First-principles data

When TiO2:Al,Mo (rutile, 2 Al_Ti + 1 Mo_Ti in 8 f.u.) (most stable arrangement identified, unstressed, Imm2 (No. 44), ideal rutile frame with a ≤ b) is calculated with PBEsol on r²SCAN+rVV10 geometries (remark: not checked against measurements; functionals give different space groups), the site-averaged aa component of the Al Born effective charge tensor is 4.06 e and the mean Born charge of aluminum in the b direction is 4.06 e.